First-principles data

Compound	System	Functional	Remark	Common logarithm of the fraction of sites occupied by the intact molecule at equilibrium at 250 °C, disregarding reactions
a-SiO2 (4.1 OH/nm²)	tetrakis(dimethylamido)titanium adsorbed on a full inhibitor layer of acetic acid (bound by AcOH + OH* → C2H3O2* + H2O; 3.4 per nm²), supercell area 1.45 nm², p_gas = 10 Pa	transition-state theory on HSE06-D3(BJ)//r2SCAN+rVV10	not checked against measurements; one patch of a glass that a learned potential made; the slab has a lower form; with estimated vibrations	-8.5